{"formula": "BaNiP2V", "sg": "I-4m2", "case": "under biaxial strain of +1.6% in the (110) plane", "xc": "DFT (PBEsol)", "perpendicular strain ε_⊥ along the (110) normal [%]": -0.873}
{"formula": "Al5As3P2", "sg": "I-4m2", "case": "under biaxial strain of +2% in the (110) plane", "xc": "r2SCAN meta-GGA", "perpendicular strain ε_⊥ along the (110) normal [%]": -1.958}
{"formula": "Al5N6Sc", "sg": "P-4m2", "case": "under biaxial strain of +1.6% in the (110) plane", "xc": "r2SCAN meta-GGA", "perpendicular strain ε_⊥ along the (110) normal [%]": -1.895}
{"formula": "BrCl4IRb2Se", "sg": "I4mm", "case": "under biaxial strain of -1.2% in the (110) plane", "xc": "r2SCAN meta-GGA", "perpendicular strain ε_⊥ along the (110) normal [%]": 0.998}
{"formula": "AuCuIn4", "sg": "P4/mmm", "case": "under biaxial strain of +1% in the (110) plane", "xc": "r2SCAN meta-GGA", "perpendicular strain ε_⊥ along the (110) normal [%]": -1.008}
{"formula": "Nb2VMn3", "sg": "P4/mmm", "case": "+2% biaxial strain in the (110) plane", "xc": "r2SCAN meta-GGA", "perpendicular strain ε_⊥ along the (110) normal [%]": -1.799}
{"formula": "chalcopyrite zinc germanium arsenide", "case": "under biaxial strain of +2.4% in the (110) plane", "xc": "r2SCAN meta-GGA", "perpendicular strain ε_⊥ along the (110) normal [%]": -1.158}
{"formula": "HfO2 (hafnium oxide)", "sg": "P42/nmc", "case": "under biaxial strain of -3% in the (110) plane", "xc": "r2SCAN meta-GGA", "perpendicular strain ε_⊥ along the (110) normal [%]": 1.193}
{"formula": "AgAuHf8Rh2", "sg": "I4/mmm", "case": "under biaxial strain of -2% in the (110) plane", "xc": "r2SCAN meta-GGA", "perpendicular strain ε_⊥ along the (110) normal [%]": 1.988}
{"formula": "CuPtW", "sg": "P4/nmm", "case": "under biaxial strain of +2% in the (110) plane", "xc": "r2SCAN meta-GGA", "perpendicular strain ε_⊥ along the (110) normal [%]": -2.445}
{"formula": "Ir2RhV", "sg": "P4/mmm", "case": "under biaxial strain of -2% in the (110) plane", "xc": "r2SCAN meta-GGA", "perpendicular strain ε_⊥ along the (110) normal [%]": 1.183}
{"formula": "AlGa2N3", "sg": "I-4m2", "case": "under biaxial strain of -0.75% in the (110) plane", "xc": "r2SCAN meta-GGA", "perpendicular strain ε_⊥ along the (110) normal [%]": 0.802}